First-principles data

| Crystal | Space group | System | Functional | Closest Si···Si contact [Å] | Shortest Si–V distance [Å] | Closest V···V contact [Å] |
|---|---|---|---|---|---|---|
| V3Si | Pm-3n | randomly placed V atoms on Si sites, 6.2 per 100 lattice sites, or 25% of the Si sites | DFT-PBEsol | 3.98 | 2.57 | 2.30 |